Calculations on Co4IrNi3 [P3m1, no. 156] with PBEsol yield a B_0 of 247 GPa.

Calculations on ScMn4P2 [P42/mnm] with SevenNet-l3i5 (machine-learned potential) yield a B_0 of 194 GPa.

With Stillinger-Weber (force field), we obtain for ordered Hg0.4Zn0.6Se0.4S0.4Te0.2 [Pm, no. 6] a B_0 of 75 GPa.

With r2SCAN, we obtain for As2BeMgP2Si2 [C2, no. 5] a B_0 of 81 GPa.

Calculations on Nb3CoC4 [Pm-3m] with PBEsol yield a B_0 of 310 GPa.

With PBEsol, we obtain for Pt2Ta5Ti [P-4m2, no. 115] a B_0 of 235 GPa.

Calculations on AlGePt4Sc2 [Amm2, no. 38] with MACE-MPA-0 (machine-learned potential) yield a B_0 of 153 GPa.

With r2SCAN, we obtain for CrOs4RuV6 [Imm2, no. 44] a B_0 of 295 GPa.

With MACE-MPA-0 (machine-learned potential), we obtain for B2CNiRhY [I-4m2, no. 119] a B_0 of 178 GPa.

With PET-OMat-S (machine-learned potential), we obtain for ordered Ta0.75Nb0.25Cr2 [P-4m2, no. 115] a B_0 of 234 GPa.

With SevenNet-0 (machine-learned potential), we obtain for H6RuSr2 [Fm-3m, no. 225] a B_0 of 53 GPa.

With EAM (force field), we obtain for ordered W2.5Mo0.5Al [P-4m2, no. 115] a B_0 of 285 GPa.